Simulation summary

At the PBEsol level, MnAu5 in Pmmn shows a volume of 17 Å³ per atom.
According to rev-vdW-DF2, TiSn3S4Se4 in #6 (+3% [010] uniaxial strain) has a volume of 24 Å³ per atom.
According to SevenNet-l3i5 (machine-learned potential), Th4N2Bi2SO in #21 ((100)-plane biaxial strain: +1%) has a volume of 24 Å³ per atom.
At the PBEsol level, Na2LiMnH6 in P-3m1 shows a volume of 11 Å³ per atom.
According to MACE-MPA-0 (machine-learned potential), Ca2CrO4 in #139 has a volume of 12 Å³ per atom.
At the r2SCAN level, Ir8Cu in I4/mmm shows a volume of 14 Å³ per atom.
According to r2SCAN+rVV10, Pt2Ga5 in #166 has a volume of 18 Å³ per atom.
At the PET-MAD-S 1.6 (machine-learned potential) level, cristobalite-like germanium diselenide in #122 shows a volume of 28 Å³ per atom.
At the vdW-DF3-opt1 level, Zr2PdNi3In2 in #115 shows a volume of 16 Å³ per atom.
According to LDA, RhPd7 in #225 has a volume of 14 Å³ per atom.
According to PBEsol, MgCuAgI4 in #5 has a volume of 34 Å³ per atom.
At the r2SCAN+rVV10+SOC level, SrAl6Zn4 in #187 shows a volume of 18 Å³ per atom.